Computed values

With r2SCAN + T-matrix and Boltzmann transport, we obtain for a Pb dopant on an In site (Pb(In)) in cubic indium(III) phosphide [F-43m] (defects of charge +1 at 1×10²⁰ cm⁻³, 300 K, single-mode relaxation time approximation, no scattering by free electrons or holes) (remark: this method missed its lab check on dopants that give free carriers; the defect's scattering is probably a little low) an upper cutoff frequency for 50% of the cumulative phonon thermal conductivity of 1.2 THz and a phonon mean free path Λ corresponding to a normalized cumulative thermal conductivity of 50% of 300 nm.
With HSE06 (partly with r2SCAN force constants) + T-matrix and Boltzmann transport, we obtain for a Sr dopant on a Ga site (Sr(Ga)) in cubic gallium(III) arsenide (RTA at 300 K, 1×10²⁰ cm⁻³ defects in the -1 charge state, Sr displaced from the lattice site on relaxation, without phonon–carrier scattering) (remark: the same calculation in r2SCAN missed its lab check on dopants that give free carriers; the defect's scattering is probably a little low; from a small supercell, whose images affect the defect strongly) an upper cutoff frequency for 50% of the cumulative phonon thermal conductivity of 2.3 THz and a phonon mean free path Λ corresponding to a normalized cumulative thermal conductivity of 50% of 70 nm.